Computed values

Q: What does r²SCAN on HSE06 geometries give for a Zr dopant on an Y site adjacent to a F dopant on an O site in bixbyite Y2O3 (charge +1, spin 1/2, on the Y site with 6 O at a mean 2.28 Å, about C1 symmetry, nucleus: Y with 6 O at 2.24 to 2.33 Å, 3.62 Å from the atom with the most spin) (remark: hardly checked against measurements for such a metal; the isotropic part lacks core polarization)?
A: The isotropic ⁸⁹Y hyperfine coupling a is -0.56 MHz and the axial ⁸⁹Y hyperfine coupling b (A∥ = a + 2b) is -1.59 MHz.